First-principles data

rutile GeO2 (P42/mnm), Mo on Ge's site, charge +1, spin 1/2, about D2h symmetry, nucleus: Mo with 6 O at 1.92 to 1.94 Å, part of the defect and with the most spin
functional: r²SCAN on HSE06 geometries
remark: transition-metal guests' couplings missed their lab check; the orbital term is left out, and may be large
isotropic ⁹⁵Mo hyperfine coupling a: 51.1 MHz
molybdenum-95 axial hyperfine coupling b (A∥ = a + 2b): 30.9 MHz